DFT results

Task: estimate the r²SCAN result for an In atom (with a share of the trapped electrons; neighbours O at 2.19, 2.45 and 2.45 Å; nearest metal Ga at 2.81 Å; 2.55 Å from the defect) at an O vacancy holding one H (charge -1; as H on metal; the missing O was bonded to 1 Ga and 2 Zn; nearest metals Ga at 1.8 Å, Zn at 2.1 Å, In at 2.5 Å, Zn at 3.0 Å and Zn at 3.4 Å) in amorphous-phase InGaZnO₄ (remark: a learned potential made the glass; metals trap two of the electrons, and in HSE06 such forms are almost never as stable as charge +1; includes a lasting rearrangement of the glass).
Answer: ns(defect) − ns(no defect) within the same atom's sphere 0.39